DFT results

compound	space group	theory	result
SrMgAu	P-62m	r2SCAN	C11 56.7 GPa; C12 32.7 GPa; C13 38.3 GPa; C33 65.4 GPa; C44 22.4 GPa
C10H19NO6	P1	r²SCAN+rVV10	C11 22.0 GPa; C12 12.3 GPa; C13 13.1 GPa; C22 37.9 GPa; C23 12.2 GPa; C33 54.9 GPa
Sr3In2Ga2	C2/m	r2SCAN	C11 72.0 GPa; C12 17.3 GPa; C13 21.7 GPa; C22 67.0 GPa; C23 17.5 GPa; C33 74.9 GPa
thiospinel CuTi2S4	Fd-3m	r2SCAN	C11 145 GPa; C12 77.0 GPa; C44 46.1 GPa
TaVO4	P21/c	r²SCAN+U	C44 154 GPa; C55 107 GPa; C66 189 GPa; C15 26.7 GPa; C25 -29.3 GPa; C35 10.4 GPa
HfGe(BO3)2	R-3	r2SCAN	C15 -2.3 GPa
La2CuSn4	Amm2	r2SCAN	C11 123 GPa; C12 38.3 GPa; C13 46.0 GPa; C22 100 GPa; C23 46.1 GPa; C33 88.3 GPa
Ca2GaRhO5	Cmc21	r2SCAN	C11 279 GPa; C12 81.3 GPa; C13 52.6 GPa; C22 332 GPa; C23 97.1 GPa; C33 115 GPa